{"formula": "Ga3P2N", "sg": "Cc", "case": "-0.8% uniaxial strain along [010]", "xc": "SevenNet-l3i5 (machine-learned potential)", "average volume per atom [Å³ per atom]": 17.2}
{"formula": "rock-salt MgSe", "xc": "PBE", "average volume per atom [Å³ per atom]": 20.8}
{"formula": "TiO2", "sg": "P3221", "case": "(0001) plane strained biaxially by +1.6%, remaining dimensions unchanged", "xc": "Buckingham (force field)", "frequency of the lowest Γ-point optical mode (negative values denote imaginary frequencies) [cm^-1]": 79.03}
{"formula": "HfSiO4", "sg": "P2/c", "case": "external pressure of 8 GPa", "xc": "PBEsol", "me* [m_0]": 1.48}